| compound | system | theory | remark | result |
|---|---|---|---|---|
| pair of neutral K and Tl atoms in vacuum | lowest electronic state found, relative to the separate atoms | scalar-relativistic CCSD(T) | not checked against measurements | interatomic potential energy U(r) at r = 0.9 Å 275.2 eV |
| pair of neutral He and Ta atoms in vacuum | lowest electronic state found, relative to the separate atoms | scalar-relativistic LDA | not checked against measurements | interatomic potential energy U(r) at r = 0.1 Å 9052.7 eV; interatomic potential energy U(r) at r = 0.125 Å 6195.8 eV; interatomic potential energy U(r) at r = 0.15 Å 4437.2 eV; interatomic potential energy U(r) at r = 0.2 Å 2464.4 eV; interatomic potential energy U(r) at r = 0.25 Å 1491.0 eV; interatomic potential energy U(r) at r = 0.3 Å 969.4 eV |
| pair of neutral B and Ar atoms in vacuum | lowest electronic state found, relative to the separate atoms | scalar-relativistic LDA | not checked against measurements | interatomic potential energy U(r) at r = 0.7 Å 112.2 eV; interatomic potential energy U(r) at r = 0.8 Å 71.32 eV; interatomic potential energy U(r) at r = 0.9 Å 44.35 eV; interatomic potential energy U(r) at r = 1 Å 27.38 eV; interatomic potential energy U(r) at r = 1.1 Å 16.97 eV; interatomic potential energy U(r) at r = 1.2 Å 10.64 eV |
| an isolated pair of neutral Li and As atoms | lowest electronic state found, relative to the separate atoms | scalar-relativistic PBE0 | not checked against measurements | interatomic potential energy U(r) at r = 0.1 Å 6987.6 eV; interatomic potential energy U(r) at r = 0.125 Å 4861.6 eV; interatomic potential energy U(r) at r = 0.15 Å 3528.4 eV; interatomic potential energy U(r) at r = 0.2 Å 2009.1 eV; interatomic potential energy U(r) at r = 0.25 Å 1239.5 eV; interatomic potential energy U(r) at r = 0.3 Å 819.3 eV |